Calculated properties

We ran transition-state theory on r²SCAN+rVV10 on the reaction [C2H3O2]* + HfCp2Cl2 → Cl* + [C2H3O2]Hf(C5H5)2Cl (HfCp2Cl2 = dichlorobis(cyclopentadienyl)hafnium) at a full inhibitor layer of acetic acid (bound by AcOH + OH* → C2H3O2* + H2O; 3.4 per nm²) on amorphous SiO2 with 4.1×10¹⁴ OH/cm² (at a gas pressure of 10 Pa, in a 1.45 nm² simulation cell) (remark: not checked against measurements; a spectator ligand has slipped on or left its metal; from a constrained structure, not a true saddle; one patch of a glass that a learned potential made; the slab has a lower form; with estimated vibrations) and found that its kB T² d ln k/dT for the reaction from the adsorbed state at 250 °C is 2.22 eV, its log10 of the first-order pre-exponential factor for reaction of the adsorbed species in s⁻¹ at 250 °C is 10.6, its log10 k_fwd (k_fwd in s⁻¹, adsorbed reactant) at 250 °C is -10.8, its log10 kr (reverse reaction, kr in s⁻¹) at 250 °C is 1.4 and its log10 of the reactive uptake coefficient at 250 °C is -20.5.
We ran transition-state theory on optB88-vdW//r²SCAN+rVV10 on the reaction N-H* + MoO2Cl2 → N-MoO2Cl* + HCl at a full inhibitor layer of acetic acid (bound by AcOH + NH2* → C2H3O2* + NH3; 4.3 per nm²) on amorphous Si3N4 with 4.3 NH2 and 4.3 NH per nm² (1.16 nm² cell, gas at 10 Pa) (remark: not checked against measurements; its edge-sharing tetrahedra may be unusually reactive; one patch of a glass that a learned potential made; the slab has a lower form; with estimated vibrations) and found that its kB T² d ln k/dT for the reaction from the adsorbed state at 400 °C is 1.50 eV, its log10 k_fwd (k_fwd in s⁻¹, adsorbed reactant) at 400 °C is 2.0, its log10 kr (reverse reaction, kr in s⁻¹) at 400 °C is 7.2, its −kB d ln k_des/d(1/T) of the gaseous product at 400 °C is 0.33 eV, its log10 of the first-order rate constant for desorption of the gaseous product in s⁻¹ at 400 °C is 12.5 and its log10 of the reactive uptake coefficient at 400 °C is -7.5.